DFT results

When the band of the O-H stretch of hydrogen-bonded OH bonded to Hf and Si (the higher in wavenumber of 2 such; one mode per cell) at the reacting site after the step O-H* + HfCl4 → O-HfCl3* + HCl on α-quartz SiO<sub>2</sub>(10-10) with a vicinal OH density of 7.6 per nm² (1.3 nm² surface cell) is calculated with rev-vdW-DF2 (remark: the product may have lower forms), the avg. bond length (stretching bonds) is 0.984 Å.